Simulation summary

V_O + SH complex near the a-HfO$_{2}$/a-In$_{2}$O$_{3}$ interface, 0.6 Å into the a-In$_{2}$O$_{3}$ from interface 1 by HSE06 (remark: one site in one model; a lower state of another sort isn't counted; a lower structure may be missing; the passivant doesn't stay bonded at the defect; includes a wider rearrangement of the stack; its depth differs with its charge; not checked against measurements) -> passivation reaction energy (negative if exothermic) exchanging atoms with orthorhombic S8 and H2 molecules (Fermi level at mid-gap of amorphous In2O3) -2.56 eV, passivation reaction energy (negative if exothermic) from H2S, releasing 1/2 H2 (Fermi level at mid-gap of amorphous In2O3) -2.13 eV